First-principles data

Within HSEsol, a 2D sheet of BiInSnTe₄ (ε = +3% along the shortest lattice translation, zero transverse strain) (remark: doubtful) is found to have an ionization energy of 5.05 eV.
Within DFT (r2SCAN), a 2D sheet of tin(IV) sulfide is found to have an ionization energy of 7.12 eV.
Within HSE06@PBE, a 2D sheet of GaIn₃Te₄ (ε = +1.5% along the shortest lattice translation, zero transverse strain) is found to have an ionization energy of 5.68 eV.
A 2D sheet of zinc dichloride was studied in vdW-DF-C09, where its ionization energy equals 7.91 eV.
Within rev-vdW-DF2, a 2D sheet of Sn₂SeTe is found to have an ionization energy of 4.23 eV.
A 2D sheet of MoSnS₄ (ε_biax = +0.8% in plane) was studied in DFT (PBEsol), where its ionization energy equals 5.87 eV.
Within DFT (LDA), a 2D sheet of Pb₂SSe (ε_biax = +0.8% in plane) (remark: doubtful) is found to have an ionization energy of 4.55 eV.
Within DFT (PBEsol), a 2D sheet of W₂S₃Te (remark: doubtful) is found to have an ionization energy of 5.82 eV.